Simulation summary

formula; case; functional; remark; binding energy of the Rh 3d5/2 photoemission line (zero at the Fermi level, calibrated using one measured line) [eV]; Rh 3d5/2 relative binding energy (substrate line set to zero) [eV]
clean Rh(111); "surface Rh atom (bonded to H and 9 Rh; level with the adsorbate-free surface's top heavy atom; one of 4 alike) beside reacted SiH3 (split into SiH (on Rh) and 2 × H (on Rh)), coverage = 1.01/nm2"; RPBE ΔSCF on r²SCAN+rVV10 geometries; "its lab check passed, but had no case like this; other products may be lower"; 306.81; -0.41